Calculated properties

compound & case & theory & remark & result \\
\hline
the sublimation 1/2 Ga2(C8H15N2)2(Et)4(s) → GaC12H25N2(g) (C8H15N2 has SMILES CCC(C)N=C1CCC[N-]1) & molecular crystal, space group P21/c, 2 formula units per primitive cell, hypothetical packing copied from the Al analogue & r²SCAN+rVV10//rev-vdW-DF2 & the same calculation in rev-vdW-DF2 missed its lab check on differences between like compounds & electronic sublimation energy (no vibrational corrections) 133.5 kJ mol⁻¹; ΔH_sub(298 K) 127.9 kJ mol⁻¹ \\
solid Cu(C4H2Cl6N3)2 (C4H2Cl6N3 has SMILES N=C(N=C([NH-])C(Cl)(Cl)Cl)C(Cl)(Cl)Cl) & molecular crystal, SG P-1, 1 f.u./primitive cell & r²SCAN+rVV10//rev-vdW-DF2 & the same calculation in rev-vdW-DF2 missed its lab check on differences between like compounds & electronic sublimation energy (no vibrational corrections) 184.3 kJ mol⁻¹; ΔH_sub(298 K) 180.0 kJ mol⁻¹ \\
the sublimation Ga2Br6(s) → Ga2Br6(g) & molecular crystal, space group P21/c, 2 formula units per primitive cell & r²SCAN+rVV10//rev-vdW-DF2 & the same calculation in rev-vdW-DF2 missed its lab check on differences between like compounds & electronic sublimation energy (no vibrational corrections) 98.7 kJ mol⁻¹; ΔH_sub(298 K) 93.7 kJ mol⁻¹ \\
solid Ru(GeCl3)2(CO)4 & molecular crystal, space group P21, 4 formula units per primitive cell & PBE0-D4//rev-vdW-DF2 & the same calculation in rev-vdW-DF2 missed its lab check on differences between like compounds & electronic sublimation energy (no vibrational corrections) 113.1 kJ mol⁻¹; enthalpy of sublimation at 298 K, estimated as the static sublimation energy minus 2RT 108.2 kJ mol⁻¹; static sublimation energy (D4 dispersion term only) 111.9 kJ mol⁻¹ \\
sublimation Ga2(C7H13N2)2(Me)4(s) → Ga2(C7H13N2)2(Me)4(g) (C7H13N2 has SMILES CC(C)[N-]C1=NCCC1) & molecular crystal, SG P21/c, 2 f.u./primitive cell, hypothetical packing modeled on the Al analog & r²SCAN+rVV10//rev-vdW-DF2 & the same calculation in rev-vdW-DF2 missed its lab check on differences between like compounds & electronic sublimation energy (no vibrational corrections) 147.0 kJ mol⁻¹; ΔH_sub(298 K) 141.3 kJ mol⁻¹ \\
solid Ir(C15H26P)(CO) (C15H26P has SMILES CCP(CC)CC[c-]1c(C)c(C)c(C)c1C) & molecular crystal, space group P21/c, Z = 4 in the primitive cell & rev-vdW-DF2 & this method missed its lab check on differences between like compounds; this functional's sublimation energies depend on the pseudopotentials & electronic sublimation energy (no vibrational corrections) 134.8 kJ mol⁻¹; enthalpy of sublimation at 298 K, estimated as the static sublimation energy minus 2RT 129.8 kJ mol⁻¹; cohesive energy of the crystal relative to unrelaxed molecules 142.2 kJ mol⁻¹; energy change on relaxing an isolated molecule from its crystal geometry -7.4 kJ mol⁻¹ \\
solid Au(C9H18N2)(hmds) (C9H18N2 has SMILES CC(C)N1[C-]=[N+](C(C)C)CC1) & molecular crystal, space group C2/c, Z = 2 in the primitive cell & r²SCAN-D4//rev-vdW-DF2 & the same calculation in rev-vdW-DF2 missed its lab check on differences between like compounds & electronic sublimation energy (no vibrational corrections) 135.1 kJ mol⁻¹; enthalpy of sublimation at 298 K, estimated as the static sublimation energy minus 2RT 130.1 kJ mol⁻¹; static sublimation energy (D4 dispersion term only) 85.6 kJ mol⁻¹ \\
solid Ti(C7H10FSi)Cl3 (C7H10FSi has SMILES C[Si](C)(F)[c-]1cccc1) & molecular crystal, space group P-1, Z = 4 in the primitive cell & r²SCAN+rVV10//rev-vdW-DF2 & the same calculation in rev-vdW-DF2 missed its lab check on differences between like compounds & electronic sublimation energy (no vibrational corrections) 110.9 kJ mol⁻¹; enthalpy of sublimation at 298 K, estimated as the static sublimation energy minus 2RT 106.0 kJ mol⁻¹ \\